DFT results

gaseous Sn(SiMe3)Cl3 / PBE0-D3(BJ) / Sn-Si distance (centre to ligand): 2.589 Å / Sn-Cl distance (centre to ligand): 2.334 Å / intrinsic atomic orbital charge on the central Sn: 0.97 e / Bader charge on the central Sn: 1.37 e